Computed values

crystal, symmetry, case, theory, result
WMoS2Se2, P3m1, -, r²SCAN+D3(BJ), unit-cell edge length a 3.233 Å; cell parameter along the c axis 12.67 Å
Cs2TiPCl, P-6m2, "Se_P defect, substituted fraction x = 1/7", DFT-r2SCAN, unit-cell edge length a 4.330 Å; cell parameter along the c axis 11.62 Å; average distance from the impurity site to the 3 nearest atoms 2.632 Å; relative variation of the volume per atom 1.321 %